With r2SCAN, we obtain for Zr_Nb in tetragonal NbMo4 in #87 (on 1 of 5 sublattice sites) a cell length a of 7.129 Å, a length of lattice vector c of 3.179 Å, a ⟨dNN⟩ (dopant site, 8-fold coordination) of 2.807 Å and a change in cell volume per atom of 0.731 %.